V2Se3 (space group P21/m), P substituting for Se (3-fold site), 1 in 18 by LDA => near-Fermi-level density of states (DOS, window half-width ≈ 0.4 eV) 0.774 states/eV per atom
intermetallic Co5Pt2Pd (space group I4/mmm) by r2SCAN => near-Fermi-level density of states (DOS, window half-width ≈ 0.4 eV) 0.831 states/eV per atom, spin polarization ratio near the Fermi energy -70.69 %, largest single-site spin moment (m_max) 2.170 μ_B